First-principles data

formula	case	functional	remark	result
[ScF6]³⁻ trianion in the aqueous phase	octahedral structure, 2S + 1 = 1	B3LYP-D4/C-PCM with no outer waters	-	bond length from Sc to F 2.046 Å
the gas-phase dissociative electron attachment e⁻ + SbCl → Sb⁻ + Cl	-	PBE0-D3(BJ)//ωB97X-D3(BJ)	not checked against measurements	thermochemical threshold energy at 0 K 2.13 eV